{"compound": "short-circuited W(110)/ZrO2(001)/W(110) capacitor with a polar Pca2_1 film", "system": "8 cation planes thick, bcc W strained to fit the film, abrupt single-domain model, polarization counted from cubic fluorite, with 1 O removed for each outermost cation at its top interface, polarized away from the top interface, at the interface that the polarization points toward", "method": "r²SCAN+rVV10", "remark": "not checked against measurements", "areal density of contacts from the film's O to the electrode's W [per nm²]": 8.8, "shortest length of contacts from the film's O to the electrode's W [Å]": 2.01, "mean length of contacts from the film's O to the electrode's W [Å]": 2.08, "areal density of contacts from the film's Zr to the electrode's W [per nm²]": 28.8, "shortest length of contacts from the film's Zr to the electrode's W [Å]": 2.83, "mean length of contacts from the film's Zr to the electrode's W [Å]": 3.24}